Computed values

[GGA-PBEsol] cubic Rb₂KAsF₆ [Fm3̄m]: E_form = -2.51 eV/atom
[MACE-MPA-0 (machine-learned potential)] triclinic Si₃GeC₂O₂S₂ [P1]: E_form = -0.71 eV/atom